First-principles data

[scalar-relativistic CCSD(T)] an isolated pair of neutral Pd atoms, lowest electronic state found, relative to the separate atoms (remark: not checked against measurements): pair interaction energy at an interatomic distance of 1 Å = 212.5 eV, pair interaction energy at an interatomic distance of 1.1 Å = 136.1 eV, pair interaction energy at an interatomic distance of 1.2 Å = 87.50 eV, pair interaction energy at an interatomic distance of 1.3 Å = 56.18 eV, pair interaction energy at an interatomic distance of 1.4 Å = 35.49 eV, pair interaction energy at an interatomic distance of 1.5 Å = 21.87 eV
[scalar-relativistic PBE0] isolated Ar⁰–Ga⁰ atom pair, lowest electronic state found, relative to the separate atoms (remark: not checked against measurements): pair interaction energy at an interatomic distance of 1.8 Å = 4.516 eV, pair interaction energy at an interatomic distance of 2 Å = 2.298 eV, pair interaction energy at an interatomic distance of 2.2 Å = 1.180 eV, pair interaction energy at an interatomic distance of 2.4 Å = 0.598 eV, pair interaction energy at an interatomic distance of 2.6 Å = 0.292 eV, pair interaction energy at an interatomic distance of 2.8 Å = 0.133 eV